Simulation summary

crystal & space group & system & functional & remark & result \\
\hline
beta-gallium sesquioxide & - & selenium substitutional on oxygen (Se$_\text{O}$), on the O site with 3 Ga neighbours at a mean 1.91 Å, net spin 0 μB at charge +2 and 1 μB at charge +1 & HISS & a lower electronic state was found; one charge is never the lowest (negative U); one vibration describes it poorly; such barriers missed their lab check, and real ones can be far lower & Marcus-theory energy barrier to electron capture, initial charge +2 0.00 eV \\
4H-SiC & P63mc & F on C's site next to a vacancy of C, on the quasi-cubic site of C and the quasi-cubic site of C, net spin 1 μB at charge 0 and 0 μB at charge -1 & HISS & other motions may carry the capture; the carrier changes its orbital on the way; one vibration describes it poorly; such barriers missed their lab check, and real ones can be far lower & Marcus-theory energy barrier to electron capture, initial charge 0 0.03 eV \\